Computed values

Hf3 S2 Se1 Te3 (R3), freestanding sheet, 2L | rVV10 | cleavage energy: 0.40 J/m2
titanium trisulfide (Cmcm), freestanding sheet, 2L | MACE-MPA-0+D3(BJ) (machine-learned potential) | cleavage energy: 0.50 J/m2
H1 Se2 V1 (R3m), freestanding sheet, 5L | rVV10 | cleavage energy: 0.48 J/m2
Br2 O2 Pb4 S1 (C2/m), freestanding sheet, 2L | rVV10 | cleavage energy: 0.56 J/m2
Ga4 S1 Se3 (C2/m), freestanding sheet, 3L | rVV10 | cleavage energy: 0.33 J/m2
Ag2 Br1 Cl3 (Pm), freestanding sheet, number of layers: 1 | r2SCAN+D4 | cleavage energy: 0.25 J/m2
Bi4 Sb2 Se1 Te8 (Cm), freestanding sheet, 2L | SevenNet-0+D3(BJ) (machine-learned potential) | cleavage energy: 0.43 J/m2
Mn1 Ni1 S4 (C2/m), freestanding sheet, 2L | rVV10 | cleavage energy: 0.55 J/m2